Calculations on tetragonal Ca11(CN2)2N6 in P42/mnm (temp. 300 K) with r²SCAN yield a thermal-conductivity-weighted median phonon lifetime of 1.4 ps.
Calculations on rhombohedral perovskite BiAlO3 with r²SCAN yield an average linear CTE at 100 K of 3.9 ×10⁻⁶ K⁻¹, an average linear CTE at 200 K of 6.3 ×10⁻⁶ K⁻¹, an average linear CTE at 300 K of 7.6 ×10⁻⁶ K⁻¹, an average linear CTE at 400 K of 8.3 ×10⁻⁶ K⁻¹, an average linear CTE at 500 K of 8.6 ×10⁻⁶ K⁻¹ and an average linear CTE at 700 K of 9.0 ×10⁻⁶ K⁻¹.
Calculations on orthorhombic yttrium scandium antimonide (YSc2Sb) in Cmcm with r²SCAN yield a TN of 182 K, a molecular-field ordering temperature of 341 K and a magnon energy bandwidth of 333 meV.
With r2SCAN with HSE06 band edges, we obtain for Gd on Bi's site in BiB3O6 in Pca21 (in the growth that favours it most) (remark: further charges may be stable) a formation energy at the VBM for charge state 0 of 0.11 eV.
With r2SCAN+rVV10 with HSE06 band edges, we obtain for F at the O position (FO) in triclinic C16H10Cl4O6Zn in P-1 (on the 2i (0.03, 0.97, 0.68) site) (remark: further charges may be stable) a classical electron capture barrier for charge state +1 of 0.36 eV.
With r2SCAN with HSE06 band edges, we obtain for Sb at the Sn position (SbSn) in orthorhombic zinc orthostannate (Zn2SnO4) in Cmmm (in the growth environment that most promotes this defect) (remark: further charges may be stable) a ΔHf (EF = E_VBM + Eg/2) of -1.06 eV.
With r²SCAN, we obtain for tetragonal strontium iridium platinum antimonide (Sr2Ir3PtSb4) in P-4m2 a zz component of the Pt electric-field-gradient tensor in its principal axis system of 7.11 ×10²¹ V/m² and a platinum electric field gradient (EFG) asymmetry parameter of 0.00.
Calculations on Mg30CoMnO32 in P4/mmm with r²SCAN yield a magnon stiffness constant D of 9.6 meV Å² and an exchange stiffness constant Aex of 0.01 pJ/m.
Calculations on tetragonal Ti2CoNiRh2Al2 in P-4m2 with r2SCAN with spin–orbit coupling yield an orbital contribution to the Co magnetic moment with spins oriented along the c axis of 0.039 μB and an orbital moment of Co for a-axis magnetisation of 0.040 μB.
Calculations on orthorhombic Gd3NpO4Br4 in Amm2 with r2SCAN+rVV10 yield a calculated monolayer bandgap Eg of 1.55 eV, a calculated minimum direct band gap of the monolayer of 1.61 eV and a calculated monolayer bandgap with SOC of 1.25 eV.
Calculations on monoclinic strontium tin selenide (SrSn3Se4) in Pm with r2SCAN with spin–orbit coupling (remark: The undoped crystal's own electrons and holes change the coefficient by 10 μV/K or more up to 10¹⁸ per cm³ at 900 K, and the second set's often at heavier doping and lower temperature too. Those values hang on the gap, and on giving electrons and holes the same relaxation time. r2SCAN usually makes a gap too narrow. HSE06 gives these bands a gap of 0.83 eV) yield a thermopower S (undoped, best-conducting direction, 300 K) of 137 μV K⁻¹, an intrinsic thermopower along the second most conductive direction at 300 K of 203 μV K⁻¹ and an intrinsic thermopower along the second most conductive direction at 900 K of -18 μV K⁻¹.
Calculations on Ti3Au4Al in I4/mmm with r²SCAN yield a zz component of the Au electric-field-gradient tensor in its principal axis system of 3.54 ×10²¹ V/m², a gold electric field gradient (EFG) asymmetry parameter of 0.58, an unsigned quadrupole coupling constant (QCC) of Au of 46.9 MHz and a highest Au NQR frequency of 24.7 MHz.
Calculations on monoclinic intermetallic RhPd6Ag in C2/m with r2SCAN with spin–orbit coupling yield an orbital magnetic moment of rhodium with spins along the b axis of 0.136 μB, a μ_orb of Rh (spins ∥ [−0.54 0 1]) of 0.125 μB and a μ_orb of Ag (spins ∥ [−0.54 0 1]) of 0.002 μB.
Calculations on tetragonal intermetallic VPt4 in I4/m with r²SCAN yield an unsigned quadrupole coupling constant (QCC) of V of 0.162 MHz, a zz component of the Pt electric-field-gradient tensor in its principal axis system of -4.70 ×10²¹ V/m² and a platinum electric field gradient (EFG) asymmetry parameter of 0.90.
With r²SCAN, we obtain for Zr5Ru4Pt in P4/mmm a zz component of the Pt electric-field-gradient tensor in its principal axis system of -2.77 ×10²¹ V/m² and a platinum electric field gradient (EFG) asymmetry parameter of 0.00.
With r²SCAN, we obtain for Nb2RuB2 in P4/mnc a lowest-energy plasmon of 23.49 eV and a width of the hyperbolic frequency range of 0.00 eV.
With r2SCAN with spin–orbit coupling, we obtain for tetragonal intermetallic Sc3Fe2Zn in P4/mmm an orbital contribution to the Fe magnetic moment with spins oriented along the c axis of 0.047 μB and an orbital moment of Fe for a-axis magnetisation of 0.056 μB.
Calculations on monoclinic InSiTe3 in C2/m with r2SCAN+rVV10 yield an rms displacement of In along the a axis at 298 K of 0.117 Å, an rms displacement u_rms of In along [010] at T = 298 K of 0.118 Å, a r.m.s. amplitude of thermal vibration of In along the c-axis at T = 298 K of 0.155 Å, an rms displacement of Si along the a axis at 298 K of 0.101 Å, an rms displacement u_rms of Si along [010] at T = 298 K of 0.101 Å and a r.m.s. amplitude of thermal vibration of Si along the c-axis at T = 298 K of 0.129 Å.
Calculations on a random alloy of CaV0.375Ti0.625O3 in Pnma with r2SCAN+U yield an alloy formation energy relative to the end members of 2.6 meV per atom, a regular-solution interaction parameter of 0.055 eV per shared site and a net magnetic spin moment μ_spin of 0.00 Bohr magnetons per atom.
With r²SCAN, we obtain for triclinic Ba3Np2O4N3 in P-1 an O 2p orbital occupancy per atom of 4.9, a DOS-weighted average of E − E_VBM over occupied O 2p states of -3.61 eV, a N 2p orbital occupancy per atom of 3.8 and a DOS-weighted average of E − E_VBM over occupied N 2p states of -2.50 eV.
With r²SCAN, we obtain for PtCu14Au in Amm2 a zz component of the Pt electric-field-gradient tensor in its principal axis system of -10.4 ×10²¹ V/m², a platinum electric field gradient (EFG) asymmetry parameter of 0.38, a zz component of the Au electric-field-gradient tensor in its principal axis system of -19.9 ×10²¹ V/m², a gold electric field gradient (EFG) asymmetry parameter of 0.20, an unsigned quadrupole coupling constant (QCC) of Au of 263 MHz and a highest Au NQR frequency of 132 MHz.
Calculations on holes in (NH4)2NaInF6 in Fm-3m with HSE06 with spin–orbit coupling (remark: The holes are so heavy that they may hop rather than move in bands, which the calculation assumes) yield a Seebeck coefficient S at T = 300 K and doping concentration 1e+18 cm⁻³ of 878 μV K⁻¹, a Seebeck coefficient S at T = 300 K and doping concentration 1e+19 cm⁻³ of 680 μV K⁻¹, a Seebeck coefficient S at T = 300 K and doping concentration 1e+20 cm⁻³ of 481 μV K⁻¹ and a Seebeck coefficient S at T = 300 K and doping concentration 1e+21 cm⁻³ of 285 μV K⁻¹.
Calculations on orthorhombic intermetallic WCoRuIr in Pmmm with r²SCAN yield an unsigned quadrupole coupling constant (QCC) of Ir of 148 MHz and a highest Ir NQR frequency of 83.6 MHz.
With HSE06, we obtain for interstitial N (N_i) in antiperovskite Sr3BiN an E(+/0) - E_VBM of 0.49 eV, a donor ionization energy (+/0) of 0.43 eV, an acceptor ionization energy (0/−) of 0.72 eV and an E_CBM - E(0/−) of 0.20 eV.